rMS-RPBEl predicts that copper-site bismuth in H<sub>2</sub>CuSe<sub>2</sub>O<sub>6</sub> (space group No. 14) (on 1 of 4 sublattice sites) (remark: not the ground state; doubtful: it includes the strain energy of another functional's geometry) has a substitution energy E<sub>sub</sub> of -0.30 eV.
SCAN+rVV10 predicts that Ru<sub>5</sub>Ir (space group No. 189) has an average DOS within approximately ±0.2 eV of the Fermi level of 0.717 states/eV per atom.
DFT-LDA predicts that ZrPt<sub>5</sub>Zn<sub>4</sub> (110) (space group No. 123) (4.1 Å thin film) has a work function φ of 4.57 eV.
DFT (PBEsol) predicts that Sr2Ag2Zn (space group C2/m) has an atomic volume of 26.0 Å³ per atom.